Simulation summary

Formula, Symmetry, Case, experimental value, Method, Result
RhCu6Au, Fm-3m, (111) surface, -, RPBE, adsorption energy of C by RPBE 2.63 eV
Ca2 S8 Zr3, "R-3m, no. 166", -, -, DFT-PBEsol, magnetic moment 0.0 μB per atom
Co1 La1 Ni4, "Cmmm, no. 65", -, -, DFT-r2SCAN, density 8.42 g/cm³; energy above competing phases 34 meV/atom; cohesive energy 4.72 eV/atom; states at Fermi level 0.75 per eV per atom
Cu2 Hf1 Te4 Zn1, "P-42m, no. 111", -, -, DFT-HSE06, computed least direct gap 2.33 eV
Dy1 Ga6 Zr1, "Fm-3m, no. 225", -, -, DFT-r2SCAN, formation energy -0.5 eV per atom
Be2P2Se6, P-1, -, -, HSE06+D3, volume 21 Å³ per atom
CsBO2, Cmc21, -, CsBO2 (cubic): density 3.7 g/cm³ (approximate), r²SCAN+rVV10, density 4.08 g/cm³; energy above competing phases 41 meV/atom; cohesive energy 5.60 eV/atom
Cl2 Sr2 Te1, "P-3m1, no. 164", sulfur on the chlorine site (S_Cl), -, "the study of a defect (r²SCAN+rVV10, against HSE06's band edges, with one trapped carrier's self-interaction removed)", "defect's formation energy in mid-gap, under the growth that favours it 0.18 eV"